Calculated properties

initially bare Cu(100), after adsorbing 15.8 Br per nm², reaction HBr(g) → Br(surface) + 1/2 H2(g), 1.01 nm² cell / RPBE//r2SCAN+rVV10 (remark: r2SCAN+rVV10 missed its lab check; a rebuilt layer, which a real surface needn't reach) / mean reaction energy (from zero up to this coverage): -0.31 eV
hydroxylated (111) surface of MgO bearing 13.1 bridging OH groups per nm², following uptake of 8.7 HF molecules per nm², reaction HF(g) → HF(surface, split or whole), periodic surface cell, 0.92 nm² in area / RPBE//r2SCAN+rVV10 (remark: not checked against measurements; a rebuilt layer, which a real surface needn't reach) / mean reaction energy (from zero up to this coverage): -1.29 eV / mean reaction energy (from 6.6 per nm² up to this coverage): -1.39 eV
α-quartz SiO₂(0001) with a geminal silanol density of 9.7 nm⁻², after 0.7 nm⁻² of surface OH was swapped for F, reaction OH(surface) + 1/2 F2(g) → F(surface) + 1/2 O2(g) + 1/2 H2(g), periodic surface cell, 1.44 nm² in area / HSE06//r2SCAN+rVV10 (remark: not checked against measurements) / mean reaction energy (from zero up to this coverage): -0.42 eV
initially bare bixbyite In2O3(111), after adsorbing 0.6 HCl per nm², reaction HCl(g) → HCl(surface, split or whole), 1.78 nm² cell / (RPA+rSE)@PBEsol//r2SCAN+rVV10 (remark: not checked against measurements) / mean reaction energy (from zero up to this coverage): -2.49 eV
otherwise bare amorphous HfO₂ slab carrying 7.5 adsorbed HF per nm², reaction HF(g) → HF(surface, split or whole), periodic surface cell, 1.20 nm² in area / HSE06//r2SCAN+rVV10 (remark: not checked against measurements; a rebuilt layer, which a real surface needn't reach; one patch of a glass that a learned potential made) / mean reaction energy (from zero up to this coverage): -1.47 eV / mean reaction energy (from 5.0 per nm² up to this coverage): -1.13 eV
bare Mo(110) following bromine adsorption, 3.6 × 10¹⁴ cm⁻² Br added, reaction Br(g) → Br(surface), periodic surface cell, 0.84 nm² in area / RPBE//r2SCAN+rVV10 (remark: r2SCAN+rVV10 missed its lab check) / mean reaction energy (from zero up to this coverage): -3.47 eV
initially bare Si0.5Ge0.5(100), with buckled dimers (p(2×2)), after adsorbing 6.5 Br per nm², reaction 1/2 Br2(g) → Br(surface), periodic surface cell, 1.23 nm² in area / RPA@PBEsol//r2SCAN+rVV10 (remark: r2SCAN+rVV10 missed its lab check on metals; one random arrangement of the alloy) / mean reaction energy (from zero up to this coverage): -2.08 eV
initially unpassivated, dimerized silicon (100) in the buckled p(2×2) structure, after adsorbing 1.7 fluorine atoms per nm², reaction HF(g) → F(surface) + 1/2 H2(g), periodic surface cell, 1.18 nm² in area / HSE06//r2SCAN+rVV10 (remark: r2SCAN+rVV10 missed its lab check on metals) / mean reaction energy (from zero up to this coverage): -1.86 eV